| formula | symmetry | theory | remark | volume [Å³ per atom] |
|---|---|---|---|---|
| monoclinic Au3 Cu2 Pd1 Sn8 | #6 | DFT (PBEsol) | - | 21.8 |
| monoclinic Cl3 I2 In5 | #12 | DFT (PBEsol) | doubtful: it relaxed to a cell whose proportions differ from the given one's by over 8% | 33.2 |
| monoclinic Mo3 S1 Se4 Te1 | #8 | r2SCAN+D3(BJ) | - | 21.0 |
| tetragonal In4 Pd1 | #125 | DFT (PBEsol) | - | 22.9 |